{"formula": "ordered WS₁.₅Se₀.₅", "sg": "P6̄m2, hexagonal", "case": "P6̄m2 ordering, 20% unlike pairs", "xc": "r²SCAN+D3(BJ)", "E_rel (reference: P3̄m1 ordering, 20% unlike pairs) [meV atom⁻¹]": 0.000}